First-principles data

Q: What does DFT (r2SCAN) give for a (10-10) slab of AgCrTe<sub>2</sub> (R-3m) (film 3.4 angstroms in thickness)?
A: The net magnetic moment μ is 0.79 μ_B/atom.